Simulation summary

Compound; Space group; Case; Theory; Remark; Result
Ag; Fm3̄m; in tension along [100], other stresses relaxed; DFT (r2SCAN); -; "true tensile stress (at 1% tensile strain) 0.43 GPa; true tensile stress (at 2.5% tensile strain) 1.18 GPa; true tensile stress (at 5% tensile strain) 2.60 GPa; true tensile stress (at 7.5% tensile strain) 4.14 GPa; true tensile stress (at 10% tensile strain) 5.66 GPa"
TiAl; P4/mmm; L10 structure, in uniaxial strain normal to (100), lateral lattice held; DFT (r2SCAN); run without spin, though a magnetic state lies lower at the highest stress; "true tensile stress (at 1.2% tensile strain) 2.24 GPa; true tensile stress (at 3% tensile strain) 5.45 GPa; true tensile stress (at 6% tensile strain) 10.3 GPa; true tensile stress (at 9% tensile strain) 14.5 GPa; true tensile stress (at 12% tensile strain) 17.9 GPa; true tensile stress (at 15% tensile strain) 20.7 GPa"